DFT results

Calculations on orthorhombic NaLi$_{3}$S$_{4}$ (sodium lithium sulfide) [#21] with r2SCAN meta-GGA yield a heat of formation of -1.0 eV/atom. Calculations on ThBrCl [P21/m] with HSE06+D3(BJ) yield a calculated energy gap of 0.0 eV.